Simulation summary

Within r2SCAN+DMFT on the frontier bands at 600 K with U = 2.3 eV and J = 0.28 eV, paramagnetic, trigonal SrRu2O6 in P-31m (u: 2.3, j: 0.28, bands: r2scan, kelvin: 600) is found to have a paramagnet's lasting local moment along one axis by DMFT on the frontier bands of 2.8 μB.